When CsRb₂MgBr₅ in Immm, No. 71 is calculated with TASK, the theoretical band gap is 6.93 eV.